PBEsol+DMFT gives NiIn2SnO6 (R3) a highest long-lived on-site d-electron moment in the paramagnetic (PM) phase of 1.877 Bohr magnetons and a largest instantaneous d-shell moment m_inst of 1.912 Bohr magnetons. DFT (LDA) predicts that a neutral O-site vacancy in Ca7In3O2 (Cmmm, #65) (simulation box of 24 atoms) (remark: doubtful: the average over energy may be far from the value at the Fermi level itself, and can even change the other way) has a DOS within ~0.4 eV of E_F of 0.448 states/eV per atom. r²SCAN+rVV10 gives the (110) surface of VCo4Al5 (P4/mmm) (7.9 Å film) a γ_surf of 2.60 J/m^2. DFT (r2SCAN) predicts that a neutral Ag-site vacancy in RbAgI2 (I-4m2, #119) (simulation box of 36 atoms) has an average outward relaxation of the first-neighbor shell around the defect of 0.086 Å and a largest atomic shift in the host crystal of 0.169 Å. HSE12s predicts that the (100) surface of Sc3SeS2 (Immm) (3.7 Å film) has a calculated E_gap of 0.00 eV. DFT-PBEsol gives La2ZnSi (P21/m, #11) an elastic Debye temperature θ_D of 183.5 K. DFT (r2SCAN) predicts that the (010) face of Sr4Ag (Fdd2, #43) (11.3-Å-thick slab) has a vacuum work function of 2.51 eV. DFT (r2SCAN) predicts that Hf on the Zr site in CrZrCN (R3m, #160) (doped with 25% hafnium) (remark: not the ground state) has a DOS within ~0.4 eV of E_F of 0.267 states/eV per atom, a spin polarization ratio near the Fermi energy of 59.07 %, a total magnetization of the cell of 10.94 Bohr magnetons and a maximum local spin moment of 2.554 Bohr magnetons. r²SCAN+rVV10 predicts that Ta on the vanadium site in silver metavanadate (C2/c, #15) (on 1 of 8 sublattice sites) (remark: doubtful: it includes the strain energy of another functional's geometry) has a ΔE_sub of -1.00 eV. hybrid DFT (HSE06) predicts that the (100) surface of Tl5Br4I (C2/m) (13.5 Å film) has an electron affinity χ of 2.69 eV. DFT-PBEsol predicts that MgSc3Ir2 (P4/mmm) has a C33 of 86.73 GPa, a C44 of 56.17 GPa, a Poisson's ratio (Voigt–Reuss–Hill average) of 0.247, a polycrystalline longitudinal sound velocity of 4.338 km/s, a transverse acoustic velocity v_T in polycrystalline form of 2.514 km/s and an elastic Debye temperature θ_D of 311.8 K. DFT (r2SCAN) predicts that a (11-20) thin film of AgZnGa (thickness of about 9 Å, with substitution of the outermost Ag by Cu) (remark: doubtful) has a DOS within ~0.2 eV of E_F of 0.285 states/eV per atom. PET-OMAD-S (machine-learned potential) gives the (001) face of Zr2MoGe6 (C222, #21) (6.9-Å-thick slab) a γ_surf of 1.53 J/m^2. rev-vdW-DF2 predicts that Sr2Ir3AgGe4 (C222, #21) has a DOS within ~0.4 eV of E_F of 0.587 states/eV per atom. DFT (r2SCAN) predicts that the (110) face of LiInF3 (P-1, #2) (8.8-Å-thick slab) has a calculated E_gap of 0.00 eV. DFT (r2SCAN) gives a neutral Se-on-Te antisite (site 3 of 3) in MgZn3SeTe3 (R3m, #160) (32-atom supercell, referenced to the pure elements) a formation energy E_f of -0.46 eV.